Calculated properties

## GaNb4S8 in F-43m
PBE0 results
spin contribution to the Nb magnetic moment: 0.00 μB

## A15 triniobium aluminide
vdW-DF3-opt2 results
spin contribution to the Nb magnetic moment: 0.00 μB